Simulation summary

Ba2ZnGe2OS6 [P-421m], wavelength: 400, thickness: 2000, diameter: 80, bias: 5, gap: HSE06, bands: semilocal / a photodiode's simulation (drift-diffusion, with HSE06's gap and AMSET on r²SCAN's bands) / QE at 400 nm 0.00 % / η × f_3dB 0.00 GHz